Calculated properties

At the BEEF-vdW level, Cr substituting for Cu in CuO [P42/mmc] (1 in 16) (remark: doubtful: it includes the strain energy of another functional's geometry) shows a substitutional energy of -2.00 eV.
According to r2SCAN+D3(BJ), In substituting for Ga in Be2CuGaTe4 [I-42m] (1 in 4) (remark: doubtful: it includes the strain energy of another functional's geometry) has a substitutional energy of 0.13 eV.
At the LDA level, Ge replacing In (GeIn) in cubic Pd₃In [Pm3̄m] (on 1 of 8 sublattice sites) (remark: doubtful: it includes the strain energy of another functional's geometry) shows a substitutional energy of 0.18 eV.
According to GGA-PBEsol, Sc replacing Ca (ScCa) in orthorhombic CaZnHf₂N₄ [Cmcm] (on 1 of 4 sublattice sites) has a substitutional energy of -0.33 eV.
At the MACE-MPA-0 (machine-learned potential) level, Ag replacing Ru (AgRu) in tetragonal Ru₂Al₃ [I4/mmm] (on 1 of 10 sublattice sites) shows a substitutional energy of 1.57 eV.
According to SevenNet-0+D3(BJ) (machine-learned potential), Ge substituting for P in Cu3PS4 [I-42m] (1 in 4) has a substitutional energy of -0.40 eV.
At the r²SCAN level, Pb replacing Pd (PbPd) in orthorhombic TaPd₂ [Immm] (on 1 of 18 sublattice sites) shows a substitutional energy of 1.65 eV.
According to PET-OMat-S (machine-learned potential), Sb substituting for S in stannite Cu2ZnSiS4 [I-42m] (1 in 16) has a substitutional energy of 2.25 eV.
At the HSE06 level, B replacing C (BC) (site 1 of 2) in rhombohedral Ti₅C₃P₂ [R3̄m] (on 1 of 12 sublattice sites) shows a substitutional energy of 0.93 eV.
At the HSE06 level, Te replacing Bi (TeBi) in orthorhombic Cs₂LiBi [Cmcm] (on 1 of 8 sublattice sites) shows a substitutional energy of -0.94 eV.
At the HSE06 level, Te replacing Se (TeSe) (site 1 of 3) in a sheet of GaSe (gallium monoselenide) (on 1 of 18 sublattice sites) shows a substitutional energy of 0.51 eV.
At the r2SCAN+SOC level, Pt replacing Si (PtSi) (next to 3 Co and 6 Ti) in hexagonal TiCoSi [P6̄2m] (on 1 of 9 sublattice sites) (remark: doubtful: it includes the strain energy of another functional's geometry) shows a substitutional energy of 1.42 eV.
According to LDA, Pd replacing Cu (PdCu) (site 4 of 4) in hexagonal Cu₁₁Al [P6̄2m] (on 1 of 33 sublattice sites) (remark: doubtful: it includes the strain energy of another functional's geometry) has a substitutional energy of -0.20 eV.
At the r2SCAN+SOC level, Bi replacing Sb (BiSb) (next to 4 Ga) in trigonal Ga₂AlSb₃ [P31m] (on 1 of 18 sublattice sites) (remark: doubtful: it includes the strain energy of another functional's geometry) shows a substitutional energy of 0.56 eV.
According to r2SCAN+D3(BJ), Mg replacing Sn (MgSn) in chalcopyrite-type zinc tin diphosphide (on 1 of 10 sublattice sites) has a substitutional energy of 0.82 eV.
According to TPSS, Sn substituting for Al (site 4 of 6) in Al3As2Sb [P1] (1 in 12) (remark: doubtful: it includes the strain energy of another functional's geometry) has a substitutional energy of 1.29 eV.